{"formula": "β-gallium(III) oxide", "sg": "#12", "case": "nitrogen atom occupying an oxygen lattice site paired with a nitrogen atom occupying an oxygen lattice site, charge -1, spin 1/2, on the O site with 3 Ga at a mean 1.87 Å and the O site with 3 Ga at a mean 1.87 Å, about C2h symmetry, nucleus: O with 4 Ga at 1.88 to 2.15 Å, 2.88 Å from the atom with the most spin, mean of 4 alike", "xc": "r2SCAN on HSE06 geometries", "remark": "this charge is never the stable one; the sign means little, as η is near 1", "CQ(¹⁷O) [MHz]": -2.04}
{"formula": "CH3CHCH2 adsorbed on Al/Ni-terminated NiAl(110)", "xc": "rev-vdW-DF2", "shortest C-Ni distance (adsorbate C, surface Ni) [angstrom]": 2.11, "d_max(C-H) within the adsorbate [angstrom]": 1.10, "max. C-C bond length (adsorbate) [angstrom]": 1.51}
{"formula": "amorphous HfO2 with 6.7 OH per nm²", "case": "dimethylbis(methylcyclopentadienyl)hafnium adsorbed on a full inhibitor layer of bis(dimethylamino)dimethylsilane (bound by SiMe2(NMe2)2 + H* → SiC4H12N* + C2H7N; 1.7 per nm²), 1.19 nm² cell", "xc": "transition-state theory on HSE06-D3(BJ)//r2SCAN+rVV10", "remark": "not checked against measurements; crowded by its periodic images; one patch of a glass that a learned potential made; with estimated vibrations", "Ea(molecular desorption, 250 °C) in the Arrhenius rate law [eV]": 0.71, "log10 of the first-order rate constant for molecular desorption in s⁻¹ at 150 °C": 9.9, "log10 of the first-order rate constant for molecular desorption in s⁻¹ at 250 °C": 11.6, "log10 of the first-order rate constant for molecular desorption in s⁻¹ at 350 °C": 12.6}
{"formula": "gas-phase reaction IrF5 + H2 → IrHF4 + HF", "xc": "transition-state theory on ωB97M-V//PBE0-D3(BJ)", "remark": "not checked against measurements; oxidative addition wasn't searched", "log10 k_eff (s⁻¹) per molecule at 100 Pa co-reactant pressure and 200 °C": 2.6, "log10 k_eff (s⁻¹) per molecule at 100 Pa co-reactant pressure and 300 °C": 2.7, "log10 k_eff (s⁻¹) per molecule at 100 Pa co-reactant pressure and 400 °C": 2.8}
{"formula": "amorphous Al2O3 with 7.2 OH per nm²", "case": "methoxo(methyl)bis(methylcyclopentadienyl)hafnium adsorbed, 2.22 nm² cell", "xc": "r2SCAN+rVV10", "remark": "not checked against measurements; includes a rearrangement of the surface; one patch of a glass that a learned potential made; the slab has a lower form", "adsorption energy of the intact molecule, negative when bound [eV]": -1.46}
{"formula": "Ru(0001) with 1 ML of H in fcc sites", "case": "O atom (bonded to C) of intact adsorbed CO, adsorbed at an areal density of 0.99/nm²", "xc": "r2SCAN ΔSCF on r2SCAN+rVV10 geometries", "remark": "not checked against measurements", "ΔBE(O 1s) vs. O bonded to C in CO(g) (adsorbate-free surface work function Φ added) [eV]": -5.25, "initial-state term of ΔEB(O 1s) relative to O attached to C in CO gas, after adding the work function Φ of the adsorbate-free surface [eV]": -0.59, "O 1s final-state shift (screening part only) vs. C-bonded O in CO(g), after adding the adsorbate-free surface work function [eV]": -4.66}
{"formula": "the aqueous cleavage of the Hf-O bond of Hf(OH)3-OHf(OH)3 (a cluster model of HfO2) by HCl", "case": "3 further explicit waters, etchant at 1 mol/L, its parts already together, a path on which the metal first binds the new group", "xc": "ωB97M-V/SMD//B3LYP-D4", "remark": "this method missed its lab check; the metal has fewer neighbors than in many solids, so may react far more easily than its film; the metal may hold too few waters; ωB97M-V's barriers on metals are below measured ones; forms with a further bridge, which can be much lower, were left out", "ΔE‡_elec(gas) contribution to ΔG‡ (25 °C) [kJ/mol]": 90.7, "implicit solvation term in ΔG‡ (25 °C) [kJ/mol]": -31.8, "zero-point energy contribution to the Gibbs free energy of activation at 25 °C [kJ/mol]": -3.0, "thermal enthalpy contribution to the Gibbs free energy of activation at 25 °C [kJ/mol]": -2.0, "entropic contribution (−TΔS‡) to the Gibbs free energy of activation at 25 °C [kJ/mol]": 3.2}
{"formula": "gaseous TaCl4(NH3)", "case": "name: amminetetrachlorotantalum", "xc": "ωB97M-V//ωB97X-D3(BJ)", "remark": "not checked against measurements", "EA_ad [eV]": 1.64}
{"formula": "gas-phase ion-pair formation e⁻ + B(O)Me → BMe⁺ + O⁻ + e⁻", "xc": "PBE0-D3(BJ)//ωB97X-D3(BJ)", "remark": "not checked against measurements", "minimum energy thermochemically required for the reaction at 0 K [eV]": 16.44}
{"formula": "Pd/Pd(100), single adatom", "xc": "GGA-PBEsol", "d(ad–Pd), shortest, most stable site [angstrom]": 2.60, "adatom height at the lowest-energy site, relative to the outermost atom of the clean surface [angstrom]": 1.66, "Bader charge at the most stable site [e]": 0.00, "unsigned Hirshfeld spin moment of the adatom in its ground-state adsorption site [μB]": 0.00}
{"formula": "the reaction Rh(C2H4)2Cp(g) + Al(CH3)3(g) + 20/17 H2(g) → RhAl(s) + 19/17 CpH(g) + 2 C2H4(g) + 41/17 CH4(g)", "xc": "RPBE//rev-vdW-DF2", "remark": "this method missed its lab check, putting depositions too far uphill", "electronic energy of reaction [eV]": -3.47, "ΔrG at 200 °C, pi = 1 bar for every gas [eV]": -4.73, "ΔrG at 300 °C, pi = 1 bar for every gas [eV]": -5.01, "ΔrG at 400 °C, pi = 1 bar for every gas [eV]": -5.27}
{"formula": "the reaction Pt(MeCp)(CH3)2* → Pt(CH3)2* + (MeCp)* on Pt(111)", "xc": "harmonic transition-state theory on RPBE//rev-vdW-DF2", "log10 kf(200 °C) in s⁻¹": 11.2, "log10 kf(300 °C) in s⁻¹": 11.6, "log10 kf(400 °C) in s⁻¹": 12.0, "log10 of the reverse reaction rate per site in s⁻¹ at unit coverages and 300 °C": 5.3}
{"formula": "glassy InGaZnO4", "case": "In atom (with a share of the trapped electrons; neighbours O at 2.11, 2.27, 2.32, 2.40 and 2.44 Å; nearest metal Ga at 2.65 Å; 2.29 Å from the defect) at an O vacancy holding one H (charge -1; as H on metal; the missing O was bonded to 3 In and 1 Ga; nearest metals Ga at 2.0 Å, Ga at 2.2 Å, In at 2.3 Å, In at 2.3 Å and In at 2.9 Å)", "xc": "r²SCAN", "remark": "a learned potential made the glass; metals trap two of the electrons, and in HSE06 such forms are almost never as stable as charge +1; includes a lasting rearrangement of the glass", "excess s-electron population in the atomic sphere over that of the same atom in the absence of the defect": 0.15}
{"formula": "gas-phase silylation reaction NbCl5 + SiH2Cl2 → Nb(SiHCl2)Cl4 + HCl", "xc": "PBE0-D3(BJ)//ωB97X-D3(BJ)", "remark": "not checked against measurements", "reaction enthalpy ΔHr (298 K) [kJ/mol]": 82.7}
{"formula": "c-silicon", "case": "arsenic on a lattice site paired with zinc on a lattice site, charge -1, atom: Zn with 3 Si at 2.34 Å and 1 As at 2.46 Å, part of the defect", "xc": "PBEsol ΔSCF on r2SCAN geometries", "remark": "such values missed their lab check, which had only other elements; one k-point can split like atoms by about 0.3 eV", "Zn 2p XPS chemical shift vs. Zn on the Si site (q = -2) [eV]": 0.48}
{"formula": "amorphous SiO2 with 4.1 OH per 100 Å² of surface", "case": "reaction EtSH → SEt* + H* (by S-H scission, opening one of the surface's Si-O bonds; EtSH = ethanethiol), in-plane cell area 1.45 nm²", "xc": "HSE06-D3(BJ)//r2SCAN+rVV10", "remark": "not checked against measurements; one patch of a glass that a learned potential made; the slab has a lower form", "reaction energy to the adsorbed products, relative to the separated reactants [eV]": -0.07}
{"formula": "bare Ge(100), with buckled dimers (p(2×2))", "case": "Cl atom (bonded to Ge of the surface) of reacted SiHCl3 (split into Cl2HSi (on Ge) and Cl (on Ge)), coverage 0.78 per nm²", "xc": "HSE06 ΔSCF on r2SCAN+rVV10 geometries", "remark": "its lab check passed, but had no case like this; other products may be lower", "chlorine 2p3/2 ionisation energy referred to the adsorbate-free surface's vacuum level after calibration against a single measured line [eV]": 203.09}
{"formula": "surface reaction CHNH2_ads → NH2_ads + CH_ads on Mo3Si(110), Si termination", "xc": "optB88-vdW//rev-vdW-DF2", "remark": "not checked against measurements", "reaction energy for separately adsorbed reactants and products [eV]": -0.38}
{"formula": "amorphous 1:1:2 indium-gallium-zinc oxide", "case": "O atom (bonded to 2 Ga and 1 Zn at 1.84 to 2.01 Å), no defects, quench #4", "xc": "LAK on r2SCAN geometries", "remark": "such values missed their lab check; a learned potential made the glass", "C_Q (e²qQ/h) of ¹⁷O [MHz]": 3.65}
{"formula": "amorphous In-Ga-Zn oxide (In:Ga:Zn = 4:2:3)", "case": "In atom (with a share of the trapped electrons; neighbours O at 2.11, 2.19, 2.21 and 2.26 Å; nearest metal In at 2.83 Å; 3.32 Å from the defect) at interstitial H (charge -1; as a hydroxyl; nearest metals Ga at 2.4 Å, Zn at 2.6 Å, Zn at 2.8 Å, In at 2.9 Å and Ga at 3.0 Å)", "xc": "r²SCAN", "remark": "a learned potential made the glass; metals trap two of the electrons, and in HSE06 such forms are almost never as stable as charge +1", "excess s-electron population in the atomic sphere over that of the same atom in the absence of the defect": 0.13}
{"formula": "PF3 adsorbed on Rh(111) precovered with 3.0 PF3 per nm²", "case": "1.01 nm² cell", "xc": "RPBE//rev-vdW-DF2", "remark": "the same calculation in rev-vdW-DF2 missed its lab check on clean surfaces", "adsorption energy, with more negative values meaning stronger binding [eV]": -1.17, "adsorption energy relative to that on the clean surface (positive = destabilized) [eV]": 0.03}
{"formula": "an isolated pair of neutral Sr and Te atoms", "case": "lowest electronic state found, spin-unrestricted", "xc": "scalar-relativistic r2SCAN", "expectation value of the S² operator with the atoms 2.2 Å apart": 0.00, "expectation value of the S² operator with the atoms 2.4 Å apart": 0.00, "expectation value of the S² operator with the atoms 2.6 Å apart": 0.00}
{"formula": "La2O3 (bulk)", "sg": "P-3m1", "case": "etch reaction 1/2 La2O3(s) + 3 HCOOH(g) → La(HCOO)3(g) + 1.5 H2O(g)", "xc": "HSE06-D3(BJ)//r2SCAN+rVV10", "remark": "only r2SCAN+rVV10 has a lab check's verdict", "overall reaction energy per removed atom [eV]": 0.39}
{"formula": "gaseous FeCl(CO)2", "case": "name: dicarbonylchloroiron", "xc": "ωB97M-V//ωB97X-D3(BJ)", "remark": "a ground state's spin is unsure", "weight of Fe-centered 3d orbitals in the vertical-ionization hole orbital [%]": 61, "weight of C-centered 2p orbitals in the vertical-ionization hole orbital [%]": 16, "weight of O-centered 2p orbitals in the vertical-ionization hole orbital [%]": 11, "weight of Cl-centered 3p orbitals in the vertical-ionization hole orbital [%]": 6, "root-mean-square radius of the orbital emptied on vertical ionisation [angstrom]": 1.6}
{"formula": "Ag at the Σ17 (410)[001] symmetric tilt grain boundary in fcc Cu", "case": "solute coverage 1.26 atoms/nm²", "xc": "RPBE", "remark": "the same calculation in r2SCAN missed its lab check", "strongest-binding-site segregation energy, relative to the most stable site in bulk Cu (negative if bound) [eV]": -0.73}
{"formula": "In4PdCa", "sg": "#63", "case": "r2SCAN-optimized geometry with lattice parameters a < c < b", "xc": "HSE06", "average Fermi velocity [×10⁵ m/s]": 10.3}
{"formula": "hydrogenated a-SiCN containing 21 atom % H (Si46N32C26H28 supercell)", "case": "reaction Si-H + HF → Si-F + H2 of one molecule with one Si-H bond, scissile bond 1.48 Å, one site picked for low product energy, Si reaction center bound to 1 H and 3 N, departing H bound to 1 Si", "xc": "PBE0-D3(BJ) on r2SCAN+rVV10 geometries", "remark": "barely checked against measurements; the glass is a bond-switching model; this glass's gap and easiest reactions may be those of defects; probably about 0.2 eV too low, to judge by coupled cluster on molecules", "barrier height ΔE‡ relative to the infinitely separated molecule and glass [eV]": 1.35, "activation energy relative to the molecule's lowest-energy state next to the bond [eV]": 1.77}
{"formula": "aqueous reaction of H3PO4 with Si(NHSiH3)2F–NHSiH3 (a molecular model of silicon nitride) to cleave the Si–N linkage", "case": "1 M etchant, 3 more waters treated explicitly, associative channel", "xc": "ωB97M-V/C-PCM//B3LYP-D4", "remark": "this method missed its lab check; the change with temperature is unreliable; ωB97M-V's Si-N barriers are far below those from measured etch rates", "log10 of the per-bond transition state theory rate in s⁻¹ at 80 °C in 1 M etchant": 4.0, "log10 of the per-bond transition state theory rate in s⁻¹ at 160 °C in 1 M etchant": 3.5}
{"formula": "isolated system of one neutral helium atom and one neutral argon atom", "case": "lowest-lying state found, unrestricted orbitals", "xc": "scalar-relativistic r2SCAN", "net number of unpaired spins at a separation of 2.8 Å": 0.00}
{"formula": "isolated system of one neutral lanthanum atom and one neutral tungsten atom", "case": "most stable electronic state found, plus sign indicates excess positive charge on the W side", "xc": "scalar-relativistic r2SCAN", "μ(R = 0.4 Å) [D]": -1.74, "μ(R = 0.45 Å) [D]": -3.16, "μ(R = 0.5 Å) [D]": -3.73, "μ(R = 0.6 Å) [D]": -1.45, "μ(R = 0.7 Å) [D]": -4.88, "μ(R = 0.8 Å) [D]": -4.87}
{"formula": "clean (110) surface of RuAl", "case": "F atom (bonded to Al and Ru of the surface) of reacted HF (split into F (on Al and Ru) and H (on Ru)), adsorbed at an areal density of 1.00/nm²", "xc": "r2SCAN+rVV10", "remark": "other products may be lower", "F–Al bond length to the surface [angstrom]": 1.76, "F–Ru bond length to the surface [angstrom]": 2.42, "height h above the top non-H atom of the adsorbate-free slab [angstrom]": 1.5}
{"formula": "gas-phase reaction SbPh3 → SbPh2 + Ph", "xc": "a collision-limit estimate on CCSD(T)//PBE0-D3(BJ)", "remark": "not checked against measurements", "common logarithm of an upper bound on the high-pressure-limit rate constant in s⁻¹ at 200 °C": -12.0, "common logarithm of an upper bound on the high-pressure-limit rate constant in s⁻¹ at 300 °C": -6.3, "common logarithm of an upper bound on the high-pressure-limit rate constant in s⁻¹ at 400 °C": -2.4}